Simulation summary

| crystal | space group | system | theory | remark | result | expt. |
|---|---|---|---|---|---|---|
| Cd$_2$Zn$_3$S$_3$Se$_2$ | R3m | - | SG4 | doubtful | orientationally averaged electronic relative permittivity ε$_r$,∞ 6.975; polarization-averaged long-wavelength refractive index 2.641 | - |
| Ga$_4$B$_4$P$_5$TeSb$_2$ | P1 | dopants on nearby sites | DFT-HSE06 | doubtful | computed widest DOS gap near the Fermi level E$_F$ 1.003 eV | - |
| (010)-oriented Mg$_2$Y$_2$Cu surface | Ibam | 13.5 Å thick | HSE12 | doubtful: it includes the strain energy of another functional's geometry | γ$_{surf}$ 1.07 J/m² | - |
| Hf6CuZn5 | C2/m | neutral Zn vacancy (site 3 of 3), 24-atom cell, from the pure elements | DFT-r2SCAN | - | formation energy 2.01 eV | - |
| (101)-oriented Hf$_2$TiSi$_2$ surface | P4/mbm | 11.3 Å thick | DFT-HSE06 | doubtful: it includes the strain energy of another functional's geometry | γ$_{surf}$ 2.54 J/m² | - |
| (010)-oriented AgHg$_2$InS$_4$ surface | Cm | 10.3 Å thick | HSEsol | - | ionization energy 6.28 eV | - |
| HfPtSi | Pnma | Mn incorporated on the Si sublattice (Mn$_\text{Si}$), 1/8 substitution | PBEsol+DMFT | - | largest screened d-shell local moment in the paramagnetic phase 3.967 μ_B; largest instantaneous d-electron local moment 4.116 μ_B | - |
| Fe$_2$PtAu | - | (110) thin film, thickness of about 8 Å, with substitution of the outermost Au by Li | DFT-r2SCAN | - | magnetic moment 1.69 Bohr magnetons per atom | - |
| Ta$_3$Nb$_5$P$_8$ | Amm2 | Mo incorporated on the Nb sublattice (Mo$_\text{Nb}$) (site 3 of 4), 1/10 substitution | vdW-DF | doubtful: it includes the strain energy of another functional's geometry | energy of substitution 0.82 eV | - |
| NaLi$_2$Rh$_3$S$_6$ | R$\bar{3}$ | - | DFT-PBEsol | - | bulk modulus B$_0$ 74 GPa | - |
| (010)-oriented SnPtO$_4$ surface | Cmmm | 13.2 Å thick | DFT-HSE06 | - | computed E$_g$ (direct) 0.842 eV | - |
| Hf4MoC3N2 | R-3m | B substituting for N, 1 in 6 | MS-PBEl | - | density of states within about 0.4 eV of the Fermi energy 0.248 states/eV per atom | - |
| pyrite-type zinc peroxide | - | - | DFT-HSE06 | - | lattice parameter along the a axis 4.896 Å; calculated density 5.510 g/cm3; ⟨d$_{NN}$⟩ 1.677 Å; minimum distance between any two atoms 1.460 Å | a = 4.871 Å (cubic, X-ray diffraction), density = 5.5 g/cm³ (298 K) |
| NbMoSe$_2$Te$_2$ | P$\bar{6}$m2 | neutral missing Nb atom (v$_\text{Nb}$), supercell size: 24 atoms | r²SCAN+rVV10 | - | average outward relaxation of the first-neighbor shell around the defect 0.070 Å; maximum change in position of a host atom 0.100 Å | - |
| CdO | I4/mcm | N substituting for O, 1 in 16 | TM | doubtful: it includes the strain energy of another functional's geometry | energy of substitution 4.54 eV | - |
| (100)-oriented BaIr$_2$Sn$_2$ surface | I4/mmm | 4.4 Å thick | BEEF-vdW | doubtful: it includes the strain energy of another functional's geometry | γ$_{surf}$ 0.75 J/m² | - |
| (0001)-oriented MnFe$_3$ surface | P6$_3$/mmc | 5.8 Å thick | DFT-PBEsol | doubtful | γ$_{surf}$ 3.20 J/m² | - |
| monoclinic indium tantalate | - | Lu incorporated on the Ta sublattice (Lu$_\text{Ta}$), 1/4 substitution | DFT-r2SCAN | - | energy of substitution 4.33 eV | - |
| (110)-oriented Cu$_2$SiS$_3$ surface | Cmc2$_1$ | 10.9 Å thick | DFT-PBEsol | - | conduction band minimum below the vacuum level 4.34 eV | - |
| Pt$_5$Al | C2/m | Zn incorporated on the Pt sublattice (Zn$_\text{Pt}$) (site 2 of 3), 1/30 substitution | BEEF-vdW | doubtful: it includes the strain energy of another functional's geometry | energy of substitution -0.79 eV | - |
| Ca4Mg | I4/m | neutral Ca vacancy, 25-atom cell, Ca-rich | SG4 | doubtful: it includes the strain energy of another functional's geometry | formation energy 1.15 eV | - |
| (010)-oriented PdCo$_3$SiGe$_3$ surface | Cm | 8.9 Å thick | HSE12s | - | work function Φ 4.72 eV | - |
| TiCoSn | P6$_3$/mmc | neutral antisite Ti on the Co sublattice (Ti$_\text{Co}$), supercell size: 36 atoms | mBEEF | - | density of states within about 0.4 eV of the Fermi energy 0.821 states/eV per atom | - |
| Mg$_2$SiO$_4$ (magnesium orthosilicate) | P$\bar{3}$m1 | Pt incorporated on the Mg sublattice (Pt$_\text{Mg}$) (site 2 of 2), dopant: Pt, 25% | BLYP | - | total magnetic moment per cell 2 μ_B; highest spin magnetic moment among all atomic sites 1.153 μ_B | - |
| Co3Ni | I4/mmm | (100) surface, 7.0 Å film | DFT-PBEsol | - | ⟨d$_{NN}$⟩ 2.386 Å; vertical distance between the film's topmost and bottommost nuclei 5.120 Å; minimum distance between any two atoms 2.370 Å | - |
| (001)-oriented La$_2$PdAs surface | Cmcm | 4.4 Å thick | HSEsol | - | computed bandgap energy 0.00 eV | - |
| CsRbTl2I4 | P2/m | Pb substituting for Tl (site 1 of 2), 1 in 8 | optB86b-vdW | - | total magnetic moment per cell 1.001 μ_B; highest spin magnetic moment among all atomic sites 0.293 μ_B | - |
| HfWSi | Pnma | (100) surface, 3.4 Å film | DFT-r2SCAN | - | computed bandgap energy 0.00 eV | - |
| RbK3Na2As2 | P3m1 | - | DFT-PBEsol | - | atomic volume 32.6 Å³ per atom | - |
| Cd$_6$STe$_5$ | P3m1 | P incorporated on the Te sublattice (P$_\text{Te}$) (site 1 of 5), 1/15 substitution | DFT-r2SCAN | - | lattice parameter along the a axis 4.511 Å; cell length c 22.39 Å; doped-site bond distance d$_{avg}$, averaged over the 4 nearest neighbours 2.501 Å; ΔV$_{atom}$/V$_{atom}$ -1.941 % | - |
| Ta2Nb3Ru | Cmmm | (010) surface, 20.4 Å film | optB88-vdW | - | work function Φ 4.20 eV | - |
| (100)-oriented InAl$_4$P$_4$As surface | Imm2 | 7.9 Å thick | r²SCAN+D4 | - | ionization energy 5.66 eV | - |